Computed values

TASK on r2SCAN geometries predicts that the F-43m InAs host with phosphorus incorporated at 1.56% of the arsenic lattice positions (2.8×10²⁰ cm⁻³) (periodic array of neutral dopants, at the undoped r2SCAN+rVV10 lattice, no spin-orbit coupling) (remark: not checked against measurements) has a root-mean-square matrix element for electron scattering by dopants, multiplied by the cell volume, at wavevector transfer 0.45 Å⁻¹ and 1.25 eV from the band edge of 17 eV Å³.

TASK on r2SCAN geometries predicts that R3m-structured InGaZnO4 with 7.7×10²⁰ Lu atoms per cubic centimeter in place of 6.25% of its In atoms (crystal with Ga and Zn in separate layers, periodic array of neutral dopants, at the undoped r2SCAN lattice, no spin-orbit coupling) (remark: not checked against measurements) has a root-mean-square matrix element for electron scattering by dopants, multiplied by the cell volume, at wavevector transfer 0.60 Å⁻¹ and 1.09 eV from the band edge of 47 eV Å³.

HSE06 on r2SCAN geometries gives ZnSe (F-43m) with I on 3.12% of the Se sites (6.9×10²⁰ cm⁻³) (periodic array of neutral dopants, at the undoped r2SCAN lattice, no spin-orbit coupling) (remark: not checked against measurements) a root-mean-square matrix element for electron scattering by dopants, multiplied by the cell volume, at wavevector transfer 0.55 Å⁻¹ and 1.38 eV from the band edge of 8 eV Å³.

TASK on r2SCAN geometries predicts that ZnO (P63mc) with Br on 1.39% of the O sites (5.9×10²⁰ cm⁻³) (periodic array of neutral dopants, at the undoped r2SCAN lattice, no spin-orbit coupling) (remark: not checked against measurements) has a root-mean-square matrix element for electron scattering by dopants, multiplied by the cell volume, at wavevector transfer 0.40 Å⁻¹ and 0.54 eV from the band edge of 83 eV Å³.

LAK on r2SCAN geometries gives rutile GeO2 (P42/mnm) with Si on 4.17% of the Ge sites (1.5×10²¹ cm⁻³) (periodic array of neutral dopants, at the undoped r2SCAN lattice, no spin-orbit coupling) (remark: not checked against measurements) a root-mean-square matrix element for electron scattering by dopants, multiplied by the cell volume, at wavevector transfer 0.73 Å⁻¹ and 1.54 eV from the band edge of 40 eV Å³.

LAK on r2SCAN geometries predicts that Zn2SnO4 (P4122) doped with 1.5×10^21 cm^-3 Sb on Zn sites (6.25% substitution) (periodic array of neutral dopants, site beside 4 O, at the undoped r2SCAN lattice, site symmetry 2, no spin-orbit coupling) (remark: not checked against measurements) has a root-mean-square matrix element for electron scattering by dopants, multiplied by the cell volume, at wavevector transfer 0.81 Å⁻¹ and 1.69 eV from the band edge of 160 eV Å³.

HSE06 on r2SCAN geometries gives Sc-substituted GaAs (F-43m, Ga-site dopant fraction 6.25%, dopant concentration 1.4×10²¹ cm⁻³) (periodic array of neutral dopants, at the undoped r2SCAN lattice, no spin-orbit coupling) (remark: not checked against measurements) a root-mean-square matrix element for electron scattering by dopants, multiplied by the cell volume, at wavevector transfer 1.11 Å⁻¹ and 0.41 eV from the band edge of 74 eV Å³.

LAK on r2SCAN geometries predicts that P-substituted SnO2 (P42/mnm, 2.08% of the Sn sublattice, dopant concentration 5.7×10²⁰ cm⁻³) (periodic array of neutral dopants, at the undoped r2SCAN lattice, no spin-orbit coupling) (remark: not checked against measurements) has a root-mean-square matrix element for electron scattering by dopants, multiplied by the cell volume, at wavevector transfer 0.57 Å⁻¹ and 1.07 eV from the band edge of 48 eV Å³.